Simulation summary

## In2Al8P5As5 (space group Cm)
r2SCAN meta-GGA results
remark: doubtful
effective mass of electrons: 0.34 m₀

## Rb2TeBr3Cl3 (space group Fmm2)
GGA-PBE results
effective mass of electrons: 0.39 m₀

## ordered In<sub>0.5</sub>Ga<sub>0.5</sub>Te (space group No. 186), nanosheet, 3 layers
PBEsol+D4 results
effective mass of electrons: 0.27 m₀

## 3R-MoSe2 (space group R3m), sheet, 4 layers
rev-vdW-DF2 results
remark: doubtful
effective mass of electrons: 0.67 m₀

## brucite H<sub>2</sub>MgO<sub>2</sub> (space group No. 164), nanosheet, 2 layers
DFT-LDA results
remark: doubtful
effective mass of electrons: 0.47 m₀

## InTe (space group No. 187), nanosheet, 2 layers
PBE+D3(BJ) results
remark: doubtful
effective mass of electrons: 0.12 m₀

## LaNb<sub>2</sub>O<sub>8</sub>Sc (space group No. 82)
r2SCAN meta-GGA results
remark: doubtful
effective mass of electrons: 3.80 m₀

## ordered Ga<sub>0.5</sub>Al<sub>0.5</sub>As<sub>0.25</sub>Sb<sub>0.75</sub> (space group No. 8)
GGA-PBEsol results
effective mass of electrons: 0.05 m₀

## AlGa<sub>2</sub>In<sub>3</sub>O<sub>12</sub>Zn<sub>3</sub> (space group No. 8)
GGA-PBEsol results
effective mass of electrons: 0.20 m₀

## δ-GaSe, nanosheet, 3 layers
GLLB-SC results
effective mass of electrons: 0.15 m₀

## Ga<sub>5</sub>InP<sub>6</sub> (space group No. 8)
GGA-PBEsol results
effective mass of electrons: 0.12 m₀

## hexagonal GaS
DFT-LDA results
effective mass of electrons: 0.61 m₀